* W on Ga's site near the interface of amorphous SiO2 on β-Ga2O3(-201), 2.6 Å inside β-phase Ga2O3 from interface #1: HSE06 (remark: one site in one model) ε(+3/+2) − E_VBM(β-Ga2O3) 1.73 eV, ε(+2/+1) − E_VBM(β-Ga2O3) 2.99 eV, ε(+1/0) − E_VBM(β-Ga2O3) 3.96 eV
* O vacancy with 2 N in place of 2 O beside it near the interface of amorphous Al2O3 on β-Ga2O3(-201), 1.1 Å inside β-phase Ga2O3 from interface #1: TASK (remark: one site in one model; involves a charge at which two N have bonded as N2 or its anion; the defect moves or rebonds away from this site; includes a wider rearrangement of the stack; the same calculation in HSE06 missed its lab check) ε(+6/+4) − E_VBM(β-Ga2O3) 1.08 eV